Calculated properties

Compound & Symmetry & System & Method & Result \\
\hline
Pt$_3$Y$_7$ & P6$_3$mc, No. 186 & - & r2SCAN & enthalpy of formation -0.89 eV atom⁻¹ \\
SrNb4O6 & P4/mmm & (001) surface & r2SCAN & energy of fluorine adsorption with the regularized-restored SCAN (r²SCAN) functional -1.496 eV \\
Mg8Cd15GeS24 & P1 & - & r2SCANh & computed band gap with SOC 1.87 eV; crystal density 3.86 g/cm^3; ΔE vs. competing phases 34 meV atom⁻¹ \\
Ni$_{12}$Fe$_3$Nb & Im-3m, No. 229 & - & r2SCAN & enthalpy of formation -0.13 eV atom⁻¹ \\